DFT (r2SCAN) run on MgZnSSe (P-4m2), under biaxial strain of +1% in the (001) plane finished: static k value = 7.9
MACE-MPA-0 (machine-learned potential) run on ScZrGe4 (F-43m) (remark: doubtful: the cell is unstable against strain in DFT) finished: stiffness matrix element C11 = 83.47 GPa, stiffness matrix element C12 = 98.44 GPa, stiffness matrix element C44 = 3.51 GPa
DFT-PBEsol run on HfAsBi (P4/nmm) finished: formation energy from the elements = -0.23 eV per atom
hybrid DFT (HSE06) run on Ba2TiMnSe6 (P-3m1), under biaxial strain of +2.25% in the (0001) plane (remark: not the ground state) finished: calculated band gap = 0.00 eV
DFT-PBEsol run on FeAu2Cu (P4/mmm) finished: polycrystalline longitudinal elastic wave velocity vl = 3.923 km s⁻¹, transverse acoustic velocity vT in polycrystalline form = 1.682 km s⁻¹, Debye temperature ΘD from the average sound velocity = 233.0 K
GFN1-xTB (tight binding) run on Pd7Cd (Fm-3m), +1.2% [110] uniaxial strain finished: mean atomic volume = 16.0 Å³/atom
PBEsol+DMFT run on Nb10SnPb (C2/m), under uniaxial strain of -2.25% in the [100] direction, other dimensions fixed finished: maximum long-time d-shell magnetic moment in the paramagnetic phase = 0.138 μB, max. d-shell μ_inst = 1.749 μB, effective mass enhancement = 1.110
HSE06+D3(BJ) run on TiAs2O6H2 (P-3), cell parameters taken from TiAs2O6F2 finished: calculated lowest direct band-gap energy E_dir = 5.031 eV
DFT (r2SCAN) run on In2Ga2N3As (Pmm2), +1.2% biaxial strain in the (010) plane finished: lowest optical-branch frequency at the BZ center (negative for an imaginary mode) = 64.36 cm-1
DFT-PBEsol run on RbYS2 (P6_3/mmc) finished: calculated lowest direct band-gap energy E_dir = 2.837 eV
MACE-MPA-0 (machine-learned potential) run on rock-salt zirconium(III) nitride (Fm-3m), [001], [110] shear strain component = +6.75% finished: lowest optical-branch frequency at the BZ center (negative for an imaginary mode) = 404.3 cm-1
DFT (r2SCAN) run on InTi5 (P-6m2), at 10 GPa finished: lattice parameter a = 2.920 Å, cell length c = 13.67 Å, mass density = 5.829 g cm⁻³, avg. NN distance rNN = 2.790 Å, average In-site bond length (12 nearest neighbors) = 2.932 Å
DFT (r2SCAN) run on lanthanum oxide bromide (P4/nmm), at 0.5 gigapascals (remark: without LO-TO splitting) finished: highest phonon wavenumber at q = 0 (without LO–TO splitting) = 453 cm-1
hybrid DFT (HSE06) run on ScVO4 (P2/c) finished: mass density = 4.327 g cm⁻³, avg. NN distance rNN = 1.813 Å, lattice parameter a = 4.745 Å, unit-cell edge length b = 5.272 Å, cell length c = 4.942 Å, conventional unit-cell parameter β = 96.89 ° [experiment: ScVO4 (I41/amd): density = 3600 kg/m³]
DFT (r2SCAN) run on TiAlC2 (P4/mmm), on the lattice of HfAlC2 (remark: without LO-TO splitting) finished: highest phonon wavenumber at q = 0 (without LO–TO splitting) = 523 cm-1
DFT-PBEsol run on Ga3SeP2 (Immm) finished: Debye temperature ΘD from the average sound velocity = 389.3 K